Calculated properties

crystal, symmetry, case, theory, remark, result
Ba3P6O6N8, "P-3, #147", hole transport, r2SCAN + spin-orbit coupling, -, Seebeck coefficient at 600 K (doping 1e+18 per cm³) 662 μV/K; Seebeck coefficient at 600 K (doping 1e+19 per cm³) 464 μV/K; Seebeck coefficient at 600 K (doping 1e+20 per cm³) 265 μV/K; Seebeck coefficient at 600 K (doping 1e+21 per cm³) 78 μV/K
Tl2CS3, "C2/c, #15", electrons as charge carriers, HSE06 + spin-orbit coupling, -, Seebeck coefficient at 600 K (doping 1e+18 per cm³) -654 μV/K; Seebeck coefficient at 600 K (doping 1e+19 per cm³) -456 μV/K; Seebeck coefficient at 600 K (doping 1e+20 per cm³) -263 μV/K; Seebeck coefficient at 600 K (doping 1e+21 per cm³) -98 μV/K
CuGeSiP3, "Cm, #8", hole transport, HSE06 + spin-orbit coupling, -, Seebeck coefficient at 600 K (doping 1e+18 per cm³) 64 μV/K; Seebeck coefficient at 600 K (doping 1e+19 per cm³) 344 μV/K; Seebeck coefficient at 600 K (doping 1e+20 per cm³) 186 μV/K; Seebeck coefficient at 600 K (doping 1e+21 per cm³) 36 μV/K
MgS2, "Pa-3, #205", hole transport, HSE06 + spin-orbit coupling, -, Seebeck coefficient at 600 K (doping 1e+18 per cm³) 722 μV/K; Seebeck coefficient at 600 K (doping 1e+19 per cm³) 524 μV/K; Seebeck coefficient at 600 K (doping 1e+20 per cm³) 326 μV/K; Seebeck coefficient at 600 K (doping 1e+21 per cm³) 137 μV/K
chalcopyrite GaAlAs2, "I-42d, #122", hole transport, HSE06 + spin-orbit coupling, -, Seebeck coefficient at 600 K (doping 1e+18 per cm³) 574 μV/K; Seebeck coefficient at 600 K (doping 1e+19 per cm³) 377 μV/K; Seebeck coefficient at 600 K (doping 1e+20 per cm³) 198 μV/K; Seebeck coefficient at 600 K (doping 1e+21 per cm³) 83 μV/K
orthorhombic BaH2, -, hole transport, HSE06 + spin-orbit coupling, -, Seebeck coefficient at 600 K (doping 1e+18 per cm³) 681 μV/K; Seebeck coefficient at 600 K (doping 1e+19 per cm³) 482 μV/K; Seebeck coefficient at 600 K (doping 1e+20 per cm³) 285 μV/K; Seebeck coefficient at 600 K (doping 1e+21 per cm³) 106 μV/K
Cu3VSeS3, R3m, holes, r2SCAN + spin-orbit coupling, "The undoped crystal's own electrons and holes change the coefficient by 10 μV/K or more up to 10¹⁸ per cm³ at 900 K, and the second set's often at heavier doping and lower temperature too. Those values hang on the gap, and on giving electrons and holes the same relaxation time. r2SCAN usually makes a gap too narrow. HSE06 gives these bands a gap of 1.88 eV", Seebeck coefficient at 600 K (doping 1e+18 per cm³) 680 μV/K; Seebeck coefficient at 600 K (doping 1e+19 per cm³) 482 μV/K; Seebeck coefficient at 600 K (doping 1e+20 per cm³) 290 μV/K; Seebeck coefficient at 600 K (doping 1e+21 per cm³) 123 μV/K
BeAl2SiN4, "I-42m, #121", electrons as charge carriers, r2SCAN + spin-orbit coupling, -, Seebeck coefficient at 600 K (doping 1e+18 per cm³) -481 μV/K; Seebeck coefficient at 600 K (doping 1e+19 per cm³) -289 μV/K; Seebeck coefficient at 600 K (doping 1e+20 per cm³) -142 μV/K